Calculated properties

| crystal | symmetry | functional | remark | result |
|---|---|---|---|---|
| tetragonal AlFe2V | #123 | HSE06 hybrid DFT | without LO-TO splitting | highest phonon wavenumber at q = 0 (without LO–TO splitting) 447 cm-1 |
| trigonal ZrHf3Si2Te2 | #156 | MS-B86bl | - | atomic volume 21.4 A^3/atom |